Crystal	Symmetry	System	Functional	Remark	Result
bare θ-TaN(0001), ending in Ta	-	surface Ta atom (bonded to 3 N, and to O and C of the adsorbate; level with the adsorbate-free surface's top heavy atom; Ta-N 2.22 to 2.27 Å, Ta-adsorbate O 2.09 Å, Ta-adsorbate C 2.36 Å) beside reacted acetic acid (split into C2H3O (on Ta), O (on Ta) and H (on Ta)), coverage 1.12 per nm²	r2SCAN ΔSCF on r2SCAN+rVV10 geometries	its lab check passed, but had no case like this; the surface is metastable, as it has a lower form; other products may be lower	core-level Ta 4f7/2 binding-energy shift (relative to the substrate's own line) -0.23 eV; initial-state part of the Ta 4f7/2 shift (relative to the substrate's own line) 0.16 eV; final-state (screening) part of the Ta 4f7/2 shift (relative to the substrate's own line) -0.39 eV
α-quartz silica	P3_221	P_Si–H_i, net spin 1 μB at charge +1 and 0 μB at charge 0, in a metastable form at charge +1	HISS	one charge is never the lowest (negative U); one vibration describes it poorly; from an extrapolated curve; such barriers missed their lab check, and real ones can be far lower	classical capture barrier from the configuration-coordinate curves (hole capture at charge 0) 0.01 eV
HF-exposed β-Si3N4(0001) with 6.0 OH/nm² and 6.0 NH/nm², after 5.3 HF/nm² had adsorbed	-	1.50 nm² cell	r2SCAN+rVV10	a rebuilt layer, which a real surface needn't reach; the starting surface has a lower form	mean Bader charge (added H bonded to 1 N) 0.41 e; mean H-N bond length (added H bonded to 1 N) 1.013 Å
Mo(110) (clean)	-	band of the rock of CH2 bonded to C and two Mo (mixed with the twist of CH2 bonded to C and two Mo; one mode per cell) at the reacting site after the step Et* → CH2=CH2* + H* (earlier: Et is adsorbed alone), 1.1 nm² cell	DFT (PBEsol)	such values missed their lab check in r2SCAN+rVV10; the product may have lower forms	harmonic wavenumber 585 cm-1